amorphous In-Zn-O with In:Zn = 1:3, Zn atom (bonded to 4 O; 3.23 Å from the defect) at interstitial H (charge -1; as H on metal; nearest metals Zn at 1.7 Å, Zn at 1.7 Å, Zn at 2.6 Å, In at 3.0 Å and Zn at 3.1 Å) | DFT-r2SCAN (remark: such values missed their lab check; a learned potential made the glass; usually not the lowest form at this charge; includes a lasting rearrangement of the glass) | zinc-67 quadrupolar coupling C_Q: 21.0 MHz | quadrupole asymmetry parameter η: 0.74
alpha-quartz SiO2 (space group P3221), F on O's site, in its lowest form at each charge | DD-r2SCAN (remark: not checked against measurements) | lowest eigenvalue of the elastic dipole tensor in charge state +1, with the Fermi level at the VBM (positive for lattice expansion): -2.6 eV | intermediate principal value of the elastic dipole tensor (positive = expansive) for charge state +1, Fermi level at the VBM: -0.2 eV | largest principal value of the elastic dipole tensor in charge state +1 with the Fermi level at the VBM (positive for lattice expansion): 0.7 eV